Calculated properties

At the ωB97M-V//ωB97X-D3(BJ) level, gaseous AlEt2Cl (name: chlorodiethylaluminium) shows a r.m.s. radius of the attached electron's orbital in the geometry-optimised anion of 2.3 Å.
At the ωB97M-V//ωB97X-D3(BJ) level, gaseous InMe(nPr) (name: methyl(propyl)indium) shows a r.m.s. radius of the attached electron's orbital in the geometry-optimised anion of 2.3 Å.
According to ωB97M-V//ωB97X-D3(BJ), gaseous AlMe(SiMe3) (name: methyl(trimethylsilyl)aluminium) has a r.m.s. radius of the attached electron's orbital in the geometry-optimised anion of 2.3 Å.
At the ωB97M-V//ωB97X-D3(BJ) level, gaseous InMe2 (name: dimethylindium) shows a r.m.s. radius of the attached electron's orbital in the geometry-optimised anion of 2.3 Å.
At the ωB97M-V//ωB97X-D3(BJ) level, gaseous GaMe3 (name: trimethylgallium (TMGa)) (remark: the ion is at best metastable) shows a r.m.s. radius of the attached electron's orbital in the geometry-optimised anion of 2.4 Å.
At the ωB97M-V//ωB97X-D3(BJ) level, gaseous CCl2BrI (name: bromodichloroiodomethane) shows a r.m.s. radius of the attached electron's orbital in the geometry-optimised anion of 2.2 Å.
According to ωB97M-V//ωB97X-D3(BJ), gaseous BMe2(NCO) (name: (isocyanato)dimethylborane) (remark: the ion is at best metastable) has a r.m.s. radius of the attached electron's orbital in the geometry-optimised anion of 1.9 Å.
At the ωB97M-V//ωB97X-D3(BJ) level, gaseous Te(SiMe3)2 (name: bis(trimethylsilyl)tellurium) (remark: the ion is at best metastable) shows a r.m.s. radius of the attached electron's orbital in the geometry-optimised anion of 2.5 Å.
According to ωB97M-V//ωB97X-D3(BJ), gaseous SnMe3(NCO) (name: (isocyanato)trimethyltin) has a r.m.s. radius of the attached electron's orbital in the geometry-optimised anion of 2.2 Å.
According to ωB97M-V//ωB97X-D3(BJ), gaseous In(SiH3)2 (name: bis(silyl)indium) has a r.m.s. radius of the attached electron's orbital in the geometry-optimised anion of 2.4 Å.